Within r²SCAN, Mo substituting for Ru at the Σ5 (310)[001] symmetric tilt grain boundary in CsCl-type RuAl (substituting for Ru 0.6 Å from the boundary plane, one solute atom per 0.84 nm²) (remark: not checked against measurements) is found to have a solute segregation energy, referenced to a substitutional site in bulk RuAl (negative values favour segregation) of -0.59 eV.